Computed values

* K2Ba2Pt in R-3m: r2SCAN ρ_calc 3.19 g/cm³, energy above the convex hull of competing phases 4 meV per atom, cohesion energy 2.72 eV/atom, total DOS at the Fermi energy 0.63 per eV per atom
* In2MgY3 in P-3m1: r2SCAN ρ_calc 5.42 g/cm³, energy above the convex hull of competing phases 7 meV per atom, cohesion energy 3.65 eV/atom, total DOS at the Fermi energy 0.53 per eV per atom
* In2Se (indium(I) selenide) in P-3m1: r²SCAN+rVV10 ρ_calc 6.41 g/cm³, energy above the convex hull of competing phases 49 meV per atom, cohesion energy 3.05 eV/atom, total DOS at the Fermi energy 0.29 per eV per atom [lab value: In2Se (phase not stated): density = 6.17 g/cm³]
* In6HgCs in R-3m: r2SCAN ρ_calc 6.39 g/cm³, energy above the convex hull of competing phases 56 meV per atom, cohesion energy 2.07 eV/atom, total DOS at the Fermi energy 0.45 per eV per atom
* GaNi3Nb2 in P6_3/mmc: r2SCAN ρ_calc 8.96 g/cm³, energy above the convex hull of competing phases 23 meV per atom, cohesion energy 5.28 eV/atom, total DOS at the Fermi energy 0.90 per eV per atom
* HgBiAs in R3m: rev-vdW-DF2 ρ_calc 8.79 g/cm³, energy above the convex hull of competing phases 83 meV per atom, total DOS at the Fermi energy 0.17 per eV per atom
* AlSc3O in Pm-3m: r2SCAN ρ_calc 3.54 g/cm³, energy above the convex hull of competing phases -39 meV per atom, cohesion energy 5.27 eV/atom, total DOS at the Fermi energy 0.64 per eV per atom
* TiMoP3O12 in R-3: r2SCAN ρ_calc 3.08 g/cm³, energy above the convex hull of competing phases 23 meV per atom, cohesion energy 5.69 eV/atom
* TiScSb in I4/mmm: r²SCAN+rVV10 ρ_calc 5.70 g/cm³, energy above the convex hull of competing phases 12 meV per atom, cohesion energy 4.80 eV/atom, total DOS at the Fermi energy 0.55 per eV per atom
* Y3TeSe3 in I4_132: r2SCAN ρ_calc 5.10 g/cm³, energy above the convex hull of competing phases 58 meV per atom, cohesion energy 5.17 eV/atom, total DOS at the Fermi energy 0.36 per eV per atom
* La3Ba5Te8 in R-3m: r²SCAN+rVV10 ρ_calc 5.68 g/cm³, energy above the convex hull of competing phases 33 meV per atom, cohesion energy 4.72 eV/atom, total DOS at the Fermi energy 0.44 per eV per atom
* Fe3V2Si in I4_1/amd: r2SCAN ρ_calc 6.88 g/cm³, energy above the convex hull of competing phases 107 meV per atom, cohesion energy 4.87 eV/atom, total DOS at the Fermi energy 0.51 per eV per atom
* MgHg12 in Im-3: PBEsol ρ_calc 13.50 g/cm³, energy above the convex hull of competing phases 0 meV per atom, total DOS at the Fermi energy 0.33 per eV per atom
* Pb2SeS in R-3m: r2SCAN ρ_calc 7.78 g/cm³, energy above the convex hull of competing phases 5 meV per atom, cohesion energy 3.45 eV/atom
* Cu2CdSiTe2Se2 in C2: r²SCAN+rVV10 ρ_calc 5.72 g/cm³, energy above the convex hull of competing phases 24 meV per atom, cohesion energy 3.42 eV/atom
* cubic FeBaO3 in Pm-3m: r2SCAN ρ_calc 6.55 g/cm³, energy above the convex hull of competing phases 67 meV per atom, cohesion energy 5.24 eV/atom, total DOS at the Fermi energy 0.11 per eV per atom [lab value: FeBaO3 (perovskite type): density = 6.303 g/cm³ (X-ray cell volume)]